Within r²SCAN with HSE06's shift, amorphous Ga26Te38Se36 (remark: a learned potential made the glass) is found to have a real part of the refractive index at 1550 nm of 3.371. amorphous Si18Se39S28Te15 was studied in r²SCAN with HSE06's shift (remark: a learned potential made the glass), where its real part of the refractive index at 1550 nm equals 2.485.